Calculated properties

Within PBE, the 2H Cu3Al martensite (001) surface (slab thickness = 9.0 Å) is found to have a density of states within about 0.2 eV of the Fermi level of 0.313 states/eV per atom. V2CoNiSi2 (P-4m2) was studied in r2SCAN (remark: doubtful), where its density of states within about 0.4 eV of the Fermi level equals 0.526 states/eV per atom and its spin polarisation near the Fermi level equals 78.22 %. Within MACE-MPA-0 (machine-learned potential), rhombohedral Ta2NbN3 (R32) is found to have a bulk modulus of 407 GPa. aluminum arsenide (AlAs) was studied in r²SCAN+D3(BJ), where its longitudinal speed of sound in a polycrystal equals 6.100 km/s, its transverse speed of sound in a polycrystal equals 3.482 km/s and its elastic Debye temperature equals 407.8 K. Experiment gives it a longitudinal speed of sound of 5.7 km/s (approximate, derived from GaAs/AlAs superlattice line frequencies with elastic model, along growth axis, Raman folded acoustic phonons) and a Debye temperature of 417 K (sphalerite). the rhombohedral TaCu (11-20) surface (R-3m) (slab thickness = 9.8 Å) was studied in PBE, where its density of states within about 0.2 eV of the Fermi level equals 0.816 states/eV per atom. Sb substituting for Pt (next to 2 S and 4 Se) in PtSSe (C2/m) (25% Sb) was studied in PBE+D3(BJ), where its lattice constant a equals 12.06 Å, its lattice constant b equals 3.671 Å, its lattice constant c equals 6.370 Å, its mean distance from the doped site to its 6 nearest neighbours equals 2.658 Å and its change in volume per atom equals 7.689 %. the monoclinic ordered In0.4Ga0.2Al0.4P (010) surface (Cm) (slab thickness = 6.0 Å) was studied in PBEsol, where its ionization energy equals 5.48 eV. the orthorhombic Nb3AsP2 (010) surface (Imm2) (slab thickness = 15.2 Å) was studied in PET-OMat-S (machine-learned potential), where its surface energy equals 2.32 J/m2. A substitutional Ge impurity at the Si site (site 3 of 4) in monoclinic CoNi3Si4 (Pm) (site fraction 1/16) was studied in r2SCAN, where its density of states within about 0.4 eV of the Fermi level equals 0.272 states/eV per atom. The (11-20) surface of RhCo2 (P-3m1) (6.5 Å film) was studied in PBE, where its surface energy equals 2.19 J/m2. MgCdZnO3 (P3m1) was studied in PBE, where its volume equals 13.8 Å³/atom. Within PET-OMat-S (machine-learned potential), a neutral Ga-on-Al antisite in Ga3AlN4 (P-43m) (32-atom cell, from the pure elements) is found to have a formation energy of 1.85 eV. A (110)-oriented surface of orthorhombic chromium tetraboride (CrB4) (Immm) (slab thickness = 9.7 Å) was studied in r2SCAN, where its density of states within about 0.2 eV of the Fermi level equals 0.315 states/eV per atom. Within PBE, neutral C in an interstitial position in tetragonal Zr2Al (I4/mcm) (-0.8% biaxial (001) strain, 24-atom supercell, Zr-rich conditions) (remark: doubtful: it includes the strain energy of another functional's geometry) is found to have a formation energy of -0.27 eV. Within PBEsol, the M'-type yttrium tantalate (010) surface (slab thickness = 16.3 Å) is found to have an ionization energy of 7.63 eV. Within PBEsol, Fe3Co3Si2 (R3m) is found to have a density of states within about 0.4 eV of the Fermi level of 0.608 states/eV per atom, a spin polarisation near the Fermi level of -20.08 % and a largest spin moment on one atom of 2.690 μB.